Computed values

According to r2SCAN+rVV10, a surface Ru atom (bonded to 9 Ru, and to N and Zr of the adsorbate; 0.1 Å above the adsorbate-free surface's top heavy atom) beside intact adsorbed ZrCp(NMe2)3 on bare Ru(0001) (coverage 0.99 per nm²) (remark: partly dissociated, with a bond stretched by over 18%) has a Ru-Ru bond length (min) of 2.63 angstrom, a maximum Ru–Ru bond length of 2.86 angstrom, a ruthenium–nitrogen bond distance to the adsorbate of 2.23 angstrom and a ruthenium–zirconium bond distance to the adsorbate of 2.86 angstrom.

According to RPBE//rev-vdW-DF2, the reaction Cu(iPr-amd)* → Cu* + iPr-amd* on Al/Cu-terminated θ-CuAl2(101) (iPr-amd: N,N'-diisopropylacetamidinate) (remark: this method puts whole depositions too far uphill) has a ΔrE for separately adsorbed species of -0.07 eV.

At the HSE level, a near-interface Ga vacancy, Si3N4 on the polar faces of Al0.25Ga0.75N (at 3.2 Å into Al0.25Ga0.75N off interface 1, the Al0.25Ga0.75N (0001) metal-polar face bordering Si3N4, with bonds to 4 N) (remark: one site in one model; a broken-symmetry spin state) shows a net magnetic moment (spin only) in charge state +1 of 0.00 Bohr magnetons, a closest N–N distance across the vacancy at charge +1 of 3.59 angstrom and a peak single-atom spin from Hirshfeld population analysis, on N, in the +1 charge state of 0.76 Bohr magnetons.

At the r2SCAN+rVV10 level, the reaction O-H* + O-In(acac)2* → (O)2In(acac)* + Hacac (later ligand exchange; following O-H* + In(acac)3 → O-In(acac)2* + Hacac; the grafted In is bonded to one O and one OH of the surface) on hydroxylated In2O3 (bixbyite) (111), 3.4 bridging OH/nm^2 (lateral cell area of 1.78 nm²) shows a transition-state Bader charge of the reacting H atom of 0.65 e and a transition-state Bader charge of the reacting In atom of 1.97 e.

According to HSE06 ΔSCF on r2SCAN+rVV10 geometries, a surface O atom (bonded to H and 3 La; 0.3 Å below the adsorbate-free surface's top heavy atom; one of 2 alike) beside reacted SiCl4 (split into Cl3Si (on O) and Cl (on La)) on hydroxyl-terminated hexagonal La2O3(0001) with a surface OH density of 10.0 nm⁻² (areal coverage of 0.83 per square nanometer) (remark: its lab check passed, but had no case like this; one of several forms of this termination; the surface is metastable, as it has a lower form; the substrate's O line converged slowly; other products may be lower; a little less sure, as it converged slowly) has a ΔEB(O 1s) relative to the substrate line of 2.12 eV.

At the rev-vdW-DF2 level, WOCl4 adsorbed on the silicon-terminated (112) face of tetragonal WSi2 already covered with 12.1 oxygen atoms per square nanometer (lateral cell area: 1.24 nm²) (remark: may include a further rebuilding of the surface; a rough estimate, and no saddle) shows an energy cost of forcing the molecule through the layer, with respect to the gas of 1.62 eV.

At the DD-PBE0 on HSE06 geometries level, a Zr dopant on an Al site next to a Hf dopant on an Al site (ZrAl–HfAl) in sapphire (Al2O3) (charge +1, spin 1/2, about C3 symmetry, nucleus: Al with 6 O at 1.81 to 2.01 Å, 3.65 Å from the atom with the most spin, mean of 3 alike) shows an aluminum-27 nuclear quadrupole coupling eQV_zz/h of 2.65 MHz and a net spin within the atom's Voronoi cell of 0.001 electrons.

At the r²SCAN level, Li on Al's site in Ti2AlC (P63/mmc) (remark: not checked against measurements; a structure wasn't relaxed in its final electronic state) shows a solution energy of Li relative to bulk Li and bulk Al of 1.77 eV.

At the DD-RSH-CAM level, a Li dopant on a Mg site (LiMg) in ordered Mg0.75Cd0.25Te (No. 215) (atomically ordered alloy) (remark: this method missed its lab check) shows a most positive stable charge state of 1 e and a lowest stable charge state of -1 e.

At the harmonic transition-state theory on r2SCAN+rVV10//rev-vdW-DF2 level, the reaction Ir(C2H4)2(acac)* → Ir(CH3C(O)CC(CH3)O)(C2H4)2* + H* on Ir(211) precovered with 6.6 CH3 per nm² (1.82 nm² cell, acac: acetylacetonate) (remark: the same calculation in rev-vdW-DF2 missed its lab check on clean surfaces' barriers; the barrier may be far too high, as the path may not begin at the reactant's lowest pose; DFT didn't follow the whole path; may be too fast, as any rise to the separated fragments isn't counted) shows a log₁₀ of the forward rate constant kf (s⁻¹) at 200 °C of 0.6, a log₁₀ of the forward rate constant kf (s⁻¹) at 300 °C of 2.6, a log₁₀ of the forward rate constant kf (s⁻¹) at 400 °C of 4.0 and a decadic logarithm of the reactive sticking coefficient at 300 °C in the absence of blocking by the layer of -8.5.

At the r²SCAN level, a Ga atom (bonded to 4 O; to 5 O without the defect; 2.39 Å from the defect) at an O vacancy holding one H (charge -1; as H on metal; the missing O was bonded to 2 In, 1 Ga and 1 Zn; nearest metals In at 1.8 Å, In at 2.2 Å, Ga at 2.4 Å, Zn at 2.8 Å and Zn at 3.4 Å) in amorphous In-Ga-Zn oxide (In:Ga:Zn = 2:1:3) (remark: not checked against measurements; a learned potential made the glass; it may ionize in a larger cell; metals trap two of the electrons, and in HSE06 such forms are almost never as stable as charge +1; includes a lasting rearrangement of the glass; without the cell's charged background, about 0.2 eV higher per unit of positive charge; with the core hole its sign may differ) shows an initial-state Ga 1s binding energy relative to the average for gallium in the defect-free film of 0.05 eV and an initial-state contribution to the Ga 1s binding energy shift, referenced to the same atom with no defect present of 0.21 eV.

According to HSE, a Ge dopant on a Zn site (GeZn) in ZnSe (ground-state configuration in each charge state) (remark: not checked against measurements) has a (0/+1) defect level above the top of the valence band of 1.27 eV, a d(ET − EV)/dp, +1/0 level of 25 meV/GPa and a d(EC − ET)/dp, +1/0 level of 47 meV/GPa.

At the HSE06 ΔSCF on r2SCAN+rVV10 geometries level, a surface Si atom (bonded to 3 O, and to N of the adsorbate; 0.5 Å below the adsorbate-free surface's top heavy atom) beside the adsorbed product of the step Hf(NEtMe)4 → Hf(NEtMe)3* + NEtMe* on fully dehydroxylated α-quartz SiO2(0001) face with surface siloxane bridges (areal coverage of 0.70 per square nanometer) (remark: its lab check passed, but had no case like this; the product may have lower forms; less sure, as electrons probably drifted into a level that the hole pulls down) shows a Si 2p3/2 core ionization energy (relative to the vacuum level of the surface with no adsorbate, calibrated using one experimental peak) of 109.44 eV and a ΔEB(Si 2p3/2) relative to the substrate line of 0.41 eV.

According to DD-PBE0 on HSE06 geometries, a P dopant on a Si site next to a La dopant on a Hf site (PSi–LaHf) in zircon-type HfSiO4 (charge -1, spin 1/2, about C1 symmetry, nucleus: O with 1 P at 1.67 Å and 2 Hf at 2.07 to 2.21 Å, 1.67 Å from the atom with the most spin) (remark: this charge is never the stable one) has a ¹⁷O isotropic hyperfine coupling constant of -137 MHz, an anisotropic ¹⁷O hyperfine coupling constant b (A∥ = a + 2b) of -26.9 MHz, a nuclear quadrupole coupling constant of ¹⁷O of -4.08 MHz and a net spin within the atom's Voronoi cell of 0.165 electrons.

At the r²SCAN level, an O vacancy with added 2 H near the interface of amorphous La2O3 on amorphous SiO2 (1.8 Å into the amorphous La2O3 from interface 1) (remark: one site in one model; the defect moves or rebonds away from this site; a lower structure may be missing; the passivant doesn't stay bonded at the defect; an unsure charge correction; its depth differs with its charge; not checked against measurements) shows a passivation reaction energy referenced to H2 molecules, with the Fermi level at mid-gap of amorphous La2O3 (negative = exothermic) of -0.78 eV.

At the rev-vdW-DF2 level, the elementary step HCOOH* → CHOH* + O* on PF3-covered Mo(110) with 3.6 preadsorbed PF3 per nm² (lateral cell area: 1.12 nm²) (remark: this method missed its lab check on clean surfaces' barriers) shows an intrinsic activation energy of the surface step, from the adsorbed reactant of 0.37 eV, a reverse reaction barrier with respect to separately adsorbed products of 1.56 eV and a TS energy shift, covered minus clean surface, gas-referenced of -0.16 eV.

According to HSE06 on r2SCAN geometries, an O atom (neighbours Ga at 1.85 Å (which has 5 O), Ga at 1.87 Å (5 O), Ga at 1.88 Å (3 O); 5.05 Å from the defect) at an O vacancy holding one H (charge 0; as H on metal; the missing O was bonded to 3 Ga; nearest metals Ga at 2.1 Å, Ga at 2.3 Å, Ga at 2.5 Å, Ga at 3.2 Å and In at 3.4 Å) in amorphous In-Ga oxide (In:Ga = 1:5) (remark: a learned potential made the glass; this form is never the stable one in HSE06) has a local s spin magnetization inside the PAW sphere of 0.004 electrons and a p-projected spin density integrated over the atomic PAW sphere of 0.051 electrons.

At the G0W0@ωB97X-D3(BJ)//ωB97X-D3(BJ) level, gaseous SbF2 (name: antimony difluoride) (remark: not checked against measurements) shows a vertical ionization energy from occupied level 7 (counted from the HOMO, degenerate levels as one) of 15.4 eV, a vertical ionization energy from occupied level 8 (counted from the HOMO, degenerate levels as one) of 16.0 eV, a vertical ionization energy from occupied level 9 (counted from the HOMO, degenerate levels as one) of 18.8 eV, a vertical ionization energy from occupied level 10 (counted from the HOMO, degenerate levels as one) of 19.4 eV and a vertical ionization energy from occupied level 11 (counted from the HOMO, degenerate levels as one) of 36.0 eV.

At the PBEsol on HSE06 geometries level, F on O's site next to La on Hf's site in HfZrO4 (Pc) (polar orthorhombic phase, Hf and Zr in alternate (001) planes, charge -1, spin 1/2, on the O site with 1 Hf and 2 Zr at a mean 2.11 Å, about C1 symmetry, nucleus: La with 7 O at 2.21 to 2.82 Å and 1 F at 2.44 Å, part of the defect, 3.83 Å from the atom with the most spin) (remark: hardly checked against measurements for such a metal; the isotropic part lacks core polarization) shows an isotropic HFCC for lanthanum-139 of -0.14 MHz and an anisotropic ¹³⁹La hyperfine coupling constant b (A∥ = a + 2b) of 0.46 MHz.

According to HSE, a Pt dopant on a Zr site (PtZr) in monoclinic ZrO2 (charge -1, spin 1/2, about C1 symmetry, nucleus: O with 1 Pt at 2.15 Å and 3 Zr at 2.16 to 2.39 Å, 2.15 Å from the atom with the most spin) (remark: this charge is never the stable one) has a ¹⁷O isotropic hyperfine coupling constant of -10.4 MHz, an anisotropic ¹⁷O hyperfine coupling constant b (A∥ = a + 2b) of -2.14 MHz, a nuclear quadrupole coupling constant of ¹⁷O of -4.12 MHz, a η of 0.14, a net spin within the atom's Voronoi cell of 0.010 electrons and an integrated s spin density inside the atomic PAW sphere of 0.001 electrons.

According to r2SCAN+rVV10//rev-vdW-DF2, SiH3SiH2SiH2 adsorbed on the silicon-terminated (112) face of tetragonal MoSi2 already covered with 5.6 iodine atoms per square nanometer (lateral cell area: 1.24 nm²) (remark: the same calculation in rev-vdW-DF2 missed its lab check on clean surfaces; the surface itself rearranges; the layer rearranges into a higher form than its reference, and a lower one may exist; the search may have missed a lower arrangement of the layer) has a formation energy referenced to gas-phase SiH4 and H2 of -0.11 eV and a change in adsorption energy relative to the clean surface (positive = weaker binding) of 0.94 eV.

At the RPBE//r2SCAN+rVV10 level, the reaction O-SnMe3* + H2O → O-SnMe2(OH)* + CH4 (co-reactant's ligand exchange; following O-H* + SnMe4 → O-SnMe3* + CH4; the grafted Sn is bonded to one O of the surface) on hydroxylated wurtzite ZnO(0001) with 5.6 bridging OH/nm² (lateral cell area of 1.08 nm²) (remark: r2SCAN+rVV10 missed its lab check on barriers; a higher saddle may lie on the way; the barrier may be largely the molecule's release from another site; the polar slab has an unscreened field; the saddle covers only a later part of the step; the saddle covers only part of the step) shows an activation energy of the reverse reaction starting from the adsorbed products of 1.74 eV.

According to B3LYP-D4/C-PCM, the first intermediate in the aqueous cleavage of the Hf-O bond of Hf(OH)3-OY(OH)2(H2O) (a cluster model of doped or mixed HfO2) by H3PO4 (3 further explicit waters, etchant at 1 mol/L, a path on which the metal first binds the new group; at this point: with the bond whole and a new group other than water on the metal) has an interatomic distance r(Hf-O) for the bond to the departing group of 2.169 angstrom.

At the HSE level, a Nb dopant on a Si site (NbSi) in beta-Si3N4 (charge 0, spin 1/2, about Cs symmetry, nucleus: N with 2 Si at 1.69 to 1.70 Å and 1 Nb at 1.95 Å, 1.95 Å from the atom with the most spin) shows a principal component of A(¹⁴N) with the smallest absolute value of -2.17 MHz, a ¹⁴N principal hyperfine coupling constant (middle by magnitude) of -5.23 MHz, a largest-magnitude principal value of the ¹⁴N hyperfine tensor of -6.62 MHz and a core-polarization contribution to the ¹⁴N isotropic hyperfine coupling constant of 0.07 MHz.